First-principles data

Q: What does ωB97X-D3(BJ) give for gaseous Si(vinyl)Cl3⁻ (doublet, anion of: trichloro(vinyl)silane)?
A: The Si partial atomic charge (Hirshfeld) is 0.16 e, the sum of Hirshfeld atomic charges over the vinyl group is -0.25 e, the algebraically smallest Hirshfeld charge of an individual chlorine atom is -0.35 e, the maximum Hirshfeld atomic charge q_max(Cl) is -0.24 e, the net Hirshfeld spin population at the Si site is 0.55 and the Hirshfeld spin on the vinyl (C2H3) fragment is 0.05.

Task: estimate the ωB97X-D3(BJ) result for gaseous SiCl(NH2)⁺ (doublet, cation of: amidochlorosilicon).
Answer: Si partial atomic charge (Hirshfeld) 0.72 e, Cl partial atomic charge (Hirshfeld) 0.12 e, Hirshfeld charge on the NH2 ligand 0.16 e, net Hirshfeld spin population at the Si site 0.76, net Hirshfeld spin population at the Cl site 0.15 and net spin population on the amido moiety in the Hirshfeld scheme 0.09

Task: estimate the ωB97X-D3(BJ) result for gaseous SiH2 (name: silylene).
Answer: Si partial atomic charge (Hirshfeld) 0.20 e and charge on each hydrogen atom by Hirshfeld partitioning -0.10 e

Task: estimate the ωB97X-D3(BJ) result for gaseous SiMe3(dmp)⁺ (doublet, rearranged, cation of: (3-dimethylaminopropyl)trimethylsilane).
Answer: Si partial atomic charge (Hirshfeld) 0.45 e and net Hirshfeld spin population at the Si site 0.00

Task: estimate the ωB97X-D3(BJ) result for gaseous SiCpCl2⁻ (singlet, anion of: dichloro(cyclopentadienyl)silicon).
Answer: Si partial atomic charge (Hirshfeld) 0.04 e, Hirshfeld charge on the Cp ligand -0.42 e and charge on each chlorine atom by Hirshfeld partitioning -0.31 e

Q: What does ωB97X-D3(BJ) give for gaseous SiFCl3⁺ (doublet, cation of: trichlorofluorosilane)?
A: The Si partial atomic charge (Hirshfeld) is 0.54 e, the F partial atomic charge (Hirshfeld) is -0.12 e, the algebraically smallest Hirshfeld charge of an individual chlorine atom is 0.09 e, the maximum Hirshfeld atomic charge q_max(Cl) is 0.24 e, the net Hirshfeld spin population at the Si site is 0.01 and the net Hirshfeld spin population at the F site is 0.00.

Task: estimate the ωB97X-D3(BJ) result for gaseous SiCl3(NEtMe)⁺ (doublet, cation of: trichloro(ethylmethylamino)silane).
Answer: Si partial atomic charge (Hirshfeld) 0.42 e, charge on each chlorine atom by Hirshfeld partitioning -0.01 e, Hirshfeld charge of the ethylmethylamido group 0.59 e, net Hirshfeld spin population at the Si site 0.03, Hirshfeld spin population on each Cl atom 0.03 and integrated Hirshfeld spin density on the ethylmethylamido ligand 0.92

Task: estimate the ωB97X-D3(BJ) result for gaseous SiH2I2⁺ (doublet, rearranged, cation of: diiodosilane).
Answer: Si partial atomic charge (Hirshfeld) 0.39 e, charge on each hydrogen atom by Hirshfeld partitioning 0.00 e, charge on each iodine atom by Hirshfeld partitioning 0.31 e, net Hirshfeld spin population at the Si site 0.01, Hirshfeld spin population on each H atom 0.00 and Hirshfeld spin population on each I atom 0.50

Task: estimate the ωB97X-D3(BJ) result for gaseous SiMe(OH)2 (name: dihydroxo(methyl)silicon).
Answer: Si partial atomic charge (Hirshfeld) 0.36 e, total Hirshfeld charge of the methyl group -0.07 e, Hirshfeld charge of the least positive hydroxo (OH) ligand -0.15 e, max q_Hirshfeld(OH ligand) -0.14 e, net Hirshfeld spin population at the Si site 0.70 and CH3 spin population (Hirshfeld) 0.12

Task: estimate the ωB97X-D3(BJ) result for gaseous Si(GeH3)(OMe)3⁺ (doublet, cation of: (germyl)trimethoxysilane).
Answer: Si partial atomic charge (Hirshfeld) 0.58 e, Hirshfeld charge on the germyl ligand 0.38 e, Hirshfeld fragment charge of each methoxido ligand 0.01 e, net Hirshfeld spin population at the Si site 0.21, Hirshfeld spin population on the germyl ligand 0.53 and net Hirshfeld spin per methoxy fragment 0.08

Task: estimate the ωB97X-D3(BJ) result for gaseous SiF2Br2⁺ (doublet, cation of: dibromodifluorosilane).
Answer: Si partial atomic charge (Hirshfeld) 0.60 e, charge on each fluorine atom by Hirshfeld partitioning -0.11 e, charge on each bromine atom by Hirshfeld partitioning 0.31 e, net Hirshfeld spin population at the Si site 0.01, Hirshfeld spin population on each F atom 0.00 and Hirshfeld spin population on each Br atom 0.50

Q: What does ωB97X-D3(BJ) give for gaseous SiH2FCl⁻ (doublet, anion of: chlorofluorosilane) (remark: the ion is at best metastable)?
A: The Si partial atomic charge (Hirshfeld) is 0.04 e, the charge on each hydrogen atom by Hirshfeld partitioning is -0.12 e, the F partial atomic charge (Hirshfeld) is -0.32 e, the Cl partial atomic charge (Hirshfeld) is -0.47 e, the net Hirshfeld spin population at the Si site is 0.69 and the Hirshfeld spin population on each H atom is 0.03.

Q: What does ωB97X-D3(BJ) give for gaseous SiH3(OCH2CF3) (name: (2,2,2-trifluoroethoxy)silane)?
A: The Si partial atomic charge (Hirshfeld) is 0.39 e, the Hirshfeld charge on each terminal H atom bonded to the central Si is -0.07 e and the Hirshfeld charge on the 2,2,2-trifluoroethoxo ligand is -0.17 e.

Q: What does ωB97X-D3(BJ) give for gaseous SiEtF2 (name: ethyldifluorosilicon)?
A: The Si partial atomic charge (Hirshfeld) is 0.43 e, the ethyl group Hirshfeld charge q(Et) is -0.03 e, the charge on each fluorine atom by Hirshfeld partitioning is -0.20 e, the net Hirshfeld spin population at the Si site is 0.74, the net Hirshfeld spin population (α − β) on CH2CH3 is 0.14 and the Hirshfeld spin population on each F atom is 0.06.

Q: What does ωB97X-D3(BJ) give for gaseous Si(NMe2)(OMe)2⁺ (singlet, cation of: (dimethylamido)dimethoxosilicon)?
A: The Si partial atomic charge (Hirshfeld) is 0.76 e, the sum of Hirshfeld atomic charges in the dimethylamido ligand is 0.18 e and the Hirshfeld fragment charge of each methoxido ligand is 0.03 e.

Q: What does ωB97X-D3(BJ) give for gaseous SiCl4(PMe3)⁻ (doublet, anion of: tetrachloro(trimethylphosphine)silicon)?
A: The Si partial atomic charge (Hirshfeld) is 0.12 e, the algebraically smallest Hirshfeld charge of an individual chlorine atom is -0.34 e, the maximum Hirshfeld atomic charge q_max(Cl) is -0.23 e, the Hirshfeld charge on the trimethylphosphine ligand is 0.09 e, the net Hirshfeld spin population at the Si site is 0.45 and the lowest Hirshfeld spin population on a single Cl atom is 0.01.